DFT results

Q: What does DD-RSH-CAM give for arsenic incorporated on the nitrogen sublattice in ordered Ga0.125Al0.875N (#8) (ordered alloy, Wyckoff position 2a, neighbors: 3 Al + 1 Ga, mean distance 1.91 Å)?
A: The nearest-neighbor As-N distance (charge state +6) is 1.86 Å, the off-center displacement of As (charge state +6) is 1.51 Å, the nearest-neighbor As-Al distance (charge state +1) is 2.26 Å, the off-center displacement of As (charge state +1) is 0.02 Å, the nearest-neighbor As-Al distance (charge state 0) is 2.24 Å and the off-center displacement of As (charge state 0) is 0.05 Å.

Task: estimate the r2SCAN result for interstitial As in InAl7N8 (Cm) (an ordered alloy) (remark: the guest may have taken a host atom's site).
Answer: nearest-neighbor As-N distance (charge state +5) 1.79 Å

Task: estimate the HSE06 result for arsenic incorporated on the aluminum sublattice in YAl3N4 (#8) (chemically ordered alloy, 2a site, 4 N neighbors, mean bond length 1.96 Å).
Answer: nearest-neighbor As-N distance (charge state -3) 1.97 Å, off-center displacement of As (charge state -3) 0.72 Å, nearest-neighbor As-N distance (charge state -4) 2.07 Å and off-center displacement of As (charge state -4) 0.88 Å

Task: estimate the HSE06 result for arsenic incorporated on the aluminum sublattice in Al7BN8 (#8) (chemically ordered alloy, 4b site, 4 N neighbors, mean bond length 1.90 Å) (remark: this charge state isn't settled).
Answer: nearest-neighbor As-N distance (charge state -4) 2.13 Å and off-center displacement of As (charge state -4) 0.71 Å